Computed values

| Formula | Symmetry | Functional | Result |
|---|---|---|---|
| Ni2RuRh3 | Fddd | r2SCAN | site-projected magnetic moment of Ni 0.69 μ_B; site-projected magnetic moment of Ru 0.32 μ_B |
| Na2PaSnTe4 | P2/m | r2SCAN+rVV10 | site-projected magnetic moment of Pa 0.96 μ_B |
| Li2MnCr2Ti2(PO4)6 | P-1 | r2SCAN+U | site-projected magnetic moment of Mn -4.32 μ_B; site-projected magnetic moment of Cr 2.39 μ_B |
| Pd8Pt | I4/mmm | r2SCAN | site-projected magnetic moment of Pt 0.44 μ_B |
| CrNi7 | P-6m2 | r2SCAN | site-projected magnetic moment of Cr 2.64 μ_B |
| UNI | P4/nmm | r2SCAN+rVV10 | site-projected magnetic moment of U 1.61 μ_B; site-projected magnetic moment of N -0.13 μ_B |
| Rb2UCl5 | Pnma | r2SCAN+U | site-projected magnetic moment of U 2.73 μ_B |
| Y6IrBr10 | P-1 | r2SCAN+rVV10 | site-projected magnetic moment of Ir -0.04 μ_B |
| ZnCrPuO6 | P-31c | r2SCAN+U | site-projected magnetic moment of Cr 2.24 μ_B; site-projected magnetic moment of Pu 1.67 μ_B; site-projected magnetic moment of O -0.12 μ_B |
| CuUCl6 | C2/m | r2SCAN+rVV10 | site-projected magnetic moment of Cu -0.11 μ_B; site-projected magnetic moment of U 1.19 μ_B |
| Ra2US6 | P42/nmc | r2SCAN+rVV10 | site-projected magnetic moment of U 1.90 μ_B |
| LaZnAsN | P63mc | r2SCAN | site-projected magnetic moment of As 0.07 μ_B; site-projected magnetic moment of N 0.16 μ_B |
| CsK4Pd3F12 | Im-3 | r2SCAN | site-projected magnetic moment of Pd 0.20 μ_B |
| Na2PuBr6 | Pnnm | r2SCAN+rVV10 | site-projected magnetic moment of Pu 4.01 μ_B |
| KSr2NpBr8 | P2/m | r2SCAN+U | site-projected magnetic moment of Np 3.78 μ_B |
| EuOs2P2 | I4/mmm | r2SCAN | site-projected magnetic moment of Eu 6.79 μ_B; site-projected magnetic moment of Os -0.04 μ_B |